formula, symmetry, method, result
Al3Sn, "I4/mmm, tetragonal", PET-OMat-S (machine-learned potential), volume 19.7 Å³ per atom
BaPbSn2O6, "Amm2, orthorhombic", HSE06@PBE, computed band gap 2.23 eV